Crystal	Space group	Functional	Result
Ge4La3Pt2	C2/m, #12	DFT (r2SCAN)	occupation n_4s per Ge atom 1.4; Ge 4s-band center vs. E_F (occupied states) -8.71 eV; occupation n_4p per Ge atom 2.8; Ge 4p-band center vs. E_F (occupied states) -2.91 eV
AlNiRuV	F-43m, #216	DFT (r2SCAN)	occupation n_3d per V atom 3.8; V 3d-band center vs. E_F (occupied states) -2.29 eV; occupation n_3d per Ni atom 8.8; Ni 3d-band center vs. E_F (occupied states) -2.80 eV; occupation n_4d per Ru atom 7.5; Ru 4d-band center vs. E_F (occupied states) -3.05 eV
Ge4IrPd3Y2	P4mm, #99	DFT (r2SCAN)	occupation n_4d per Y atom 2.0; Y 4d-band center vs. E_F (occupied states) -2.50 eV; occupation n_5d per Ir atom 8.1; Ir 5d-band center vs. E_F (occupied states) -3.24 eV; occupation n_4d per Pd atom 9.2; Pd 4d-band center vs. E_F (occupied states) -3.77 eV
AsLa2Pt3	Fmmm, #69	DFT (r2SCAN)	occupation n_4s per As atom 1.6; As 4s-band center vs. E_F (occupied states) -11.47 eV; occupation n_4p per As atom 3.6; As 4p-band center vs. E_F (occupied states) -3.60 eV